DFT results

Calculations on Ta at the Σ9 (111)/(-1-15)[1-10] asymmetric tilt grain boundary in fcc Cu (1.0 solute atoms per nm²) with RPBE (remark: the same calculation in r2SCAN missed its lab check; a lower structure may exist) yield a strongest-binding-site segregation energy, relative to the most stable site in bulk Cu (negative if bound) of -0.35 eV.